Computed values

According to B3LYP-D4/C-PCM with no outer waters, aqueous [MoO2(C6H5O2)2] (distorted octahedral, singlet, ligand bound by 2 phenolic O and 2 phenolic OH, protonated at coordinated phenolic O ×2; ligand, in any protonation state: catecholate) has a bond length from Mo to the ligand's phenolic O of 1.944 Å, a bond length from Mo to the ligand's phenolic OH of 2.391 Å and a Mo–O$_{oxo}$ distance of 1.703 Å.